DFT results

Pt-Au compound Pt4Au in I4/m, (110) facet, 13.3 Å film
functional: optPBE-vdW
work function: 5.52 eV

Mg-Zr-Ag compound Mg4ZrAg5 in P4/mmm, (110) facet, 6.8 Å film
functional: HSE06 hybrid DFT
work function: 3.85 eV